Computed values

CaTaAsO₆ [No. 163], at T = 300 K
functional: r2SCAN
median heat-carrier speed in the least thermally conductive direction: 1.8 km/s
median τph (heat carriers, lowest-κ direction): 14 ps

AgRuTeO₆ [No. 163], at T = 600 K
functional: r2SCAN
median heat-carrier speed in the least thermally conductive direction: 1.2 km/s
median τph (heat carriers, lowest-κ direction): 4.8 ps

BiCuS [No. 1], at T = 300 K
functional: r2SCAN
median heat-carrier speed in the least thermally conductive direction: 0.91 km/s
median τph (heat carriers, lowest-κ direction): 2.4 ps

Ac₂BiIrO₈ [No. 2], at T = 600 K
functional: r2SCAN
median heat-carrier speed in the least thermally conductive direction: 1.3 km/s
median τph (heat carriers, lowest-κ direction): 9.4 ps

CoMn₄O₈ [No. 12], at T = 600 K
functional: r2SCAN+U
median speed of heat-carrying phonons along the highest-κ direction: 3.2 km/s
median lifetime of heat-carrying phonons along the direction of highest thermal conductivity: 2.0 ps

CaMg₃Si₄O₁₂ [No. 5], at T = 600 K
functional: r2SCAN
median speed of heat-carrying phonons along the highest-κ direction: 2.9 km/s
median lifetime of heat-carrying phonons along the direction of highest thermal conductivity: 1.3 ps

BaFeRhO₆ [No. 149], at T = 300 K
functional: r2SCAN+U
median heat-carrier speed in the least thermally conductive direction: 1.8 km/s
median τph (heat carriers, lowest-κ direction): 13 ps

Ba₄Mn₃O₇(BO₃) [No. 38], at T = 300 K
functional: r2SCAN+U
median speed of heat-carrying phonons along the highest-κ direction: 2.0 km/s
median lifetime of heat-carrying phonons along the direction of highest thermal conductivity: 1.1 ps

Ba₂OBr₂ [No. 72], at T = 300 K
functional: r2SCAN+rVV10
median speed of heat-carrying phonons along the highest-κ direction: 1.4 km/s
median lifetime of heat-carrying phonons along the direction of highest thermal conductivity: 4.1 ps

PbO [No. 31], at T = 300 K
functional: r2SCAN+rVV10
median heat-carrier speed in the least thermally conductive direction: 1.0 km/s
median τph (heat carriers, lowest-κ direction): 51 ps

MnGeSe₃ [No. 148], at T = 600 K
functional: r2SCAN+rVV10
median heat-carrier speed in the least thermally conductive direction: 1.4 km/s
median τph (heat carriers, lowest-κ direction): 12 ps

Y₂SeS₂ [No. 71], at T = 300 K
functional: r2SCAN+rVV10
median heat-carrier speed in the least thermally conductive direction: 1.9 km/s
median τph (heat carriers, lowest-κ direction): 28 ps

Sr3BCNCl2 [Pnma], at 600 K
functional: r2SCAN
median heat-carrier speed in the least thermally conductive direction: 1.4 km/s
median τph (heat carriers, lowest-κ direction): 1.5 ps

Mg4CdSe5 [P3m1], at 300 K
functional: r2SCAN+rVV10
median speed of heat-carrying phonons along the highest-κ direction: 1.5 km/s
median lifetime of heat-carrying phonons along the direction of highest thermal conductivity: 23 ps

BiScS₂ [No. 1], at T = 300 K
functional: r2SCAN+rVV10
median speed of heat-carrying phonons along the highest-κ direction: 2.0 km/s
median lifetime of heat-carrying phonons along the direction of highest thermal conductivity: 2.8 ps

NaTm(SO4)2 [P21/m], at 300 K
functional: r2SCAN
median speed of heat-carrying phonons along the highest-κ direction: 1.8 km/s
median lifetime of heat-carrying phonons along the direction of highest thermal conductivity: 5.5 ps